First-principles data

| formula | symmetry | case | method | result |
|---|---|---|---|---|
| monoclinic HgScAlSe$_{2}$Te$_{2}$ | C2 | at the lattice parameters of HgAlGaSe$_{2}$Te$_{2}$ | HSE06 | mean nearest-neighbour distance 2.526 angstrom; ⟨d$_{NN}$⟩ (Sc site, 4-fold coordination) 2.670 angstrom |
| PdPbBr6 | R-3m | on the lattice of PdPbCl6 | r²SCAN+rVV10 | mean nearest-neighbour distance 2.506 angstrom; average distance from the Br site to the atoms in its nearest-neighbour shell 2.422 angstrom |
| Hf2In2C | R-3m | +3% biaxial strain in the (0001) plane, other dimensions held | r2SCAN | mean nearest-neighbour distance 2.516 angstrom; min. In–1NN distance 2.827 angstrom; d$_{max}$ from In to its first coordination shell 3.430 angstrom |
| triclinic C$_{14}$H$_{14}$Cl$_{2}$ZnN$_{2}$O | P$\bar{1}$ | at the lattice parameters of C$_{14}$H$_{14}$Cl$_{2}$HgN$_{2}$O | HSE06+D3 | mean nearest-neighbour distance 1.234 angstrom; ⟨d$_{NN}$⟩ (Zn site, 5-fold coordination) 2.290 angstrom |
| CoI$_{2}$ | - | free-standing 2D crystal | r2SCAN | mean nearest-neighbour distance 2.799 angstrom; vertical height h between the lowest and highest atoms 3.093 angstrom; a-axis length 4.041 angstrom; ⟨d$_{NN}$⟩ (Co site, 6-fold coordination) 2.799 angstrom |
| wurtzite InN | - | +2.25% [1$\bar{1}$00]/[11$\bar{2}$0] shear strain | r2SCAN | mean nearest-neighbour distance 2.160 angstrom; min. In–1NN distance 2.160 angstrom; d$_{max}$ from In to its first coordination shell 2.171 angstrom |
| orthorhombic Li$_{3}$Ag$_{2}$Cu | Amm2 | -3% biaxial strain in (001), no Poisson relaxation | r2SCAN | mean nearest-neighbour distance 2.657 angstrom; min. Ag–1NN distance 2.644 angstrom; d$_{max}$ from Ag to its first coordination shell 2.866 angstrom |
| cubic LiAu$_{2}$Al | Fm$\bar{3}$m | at the lattice parameters of ZrAu$_{2}$Al | PBEsol | mean nearest-neighbour distance 2.847 angstrom; ⟨d$_{NN}$⟩ (Li site, 8-fold coordination) 2.847 angstrom |